First-principles data

crystal; symmetry; method; remark; calculated band-gap energy [eV]
Li2Cs2SiS4; P-1, No. 2; r²SCAN+rVV10; -; 3.68
V11NiSr2O22; Pm, No. 6; HSE06; -; 1.43
FeLuCsO3; Cmcm, No. 63; HSE06; -; 2.51
Mn2NiCl6; C2/m, No. 12; HSE06; -; 3.74
Ga2IrRhTi2Li2; P-4m2, No. 115; r2SCAN; -; 0.00
CdGaBr5; C2/c; HSE06; -; 2.96
C26H20N4O18Tb2; P-1, No. 2; HSE06; 4f levels left out; 4.41
CaSrP2; P-62m, No. 189; HSE06; -; 1.13
VCrLa2S6; P21/c, No. 14; HSE06; -; 1.73
ScCo2SbO6; R3, No. 146; HSE06; -; 3.67
TiMnBa2O6; Fm-3m, No. 225; HSE06; -; 2.82
Os2ZnO6; P42/mnm, No. 136; HSE06; -; 1.48